Calculated properties

Within PBE, Ag1 As1 Au1 K4 Sb1 (space group Cm, monoclinic) (remark: doubtful: it includes the strain energy of another functional's geometry) is found to have a mixing energy relative to K4AgAuSb2 and K4AgAuAs2 in the C2/m structure of 2.431 meV/atom.